RPBE run on Co(0001) with a top layer of composition Co0.75W0.25 (remark: the added element's arrangement is assumed) finished: d-band centre of top-layer Co with respect to E_F = -1.33 eV, d-band centre of top-layer W with respect to E_F = -0.61 eV
PBEsol run on 1 ML pseudomorphic Co/Rh(111) (remark: the added element's arrangement is assumed) finished: d-band centre of top-layer Co with respect to E_F = -1.33 eV